| Compound | Functional | Distance to the closest Ir atom at the energetically most favorable site [Å] | Height above the topmost atom of the clean surface at the most stable adsorption site [Å] | Bader charge at the preferred adsorption site [e] | Size of the adatom's Hirshfeld spin moment at its lowest-energy binding site [μ_B] |
|---|---|---|---|---|---|
| Ir adatom on Ir(100) | r2SCAN+rVV10 | 2.52 | 1.66 | -0.07 | 0.82 |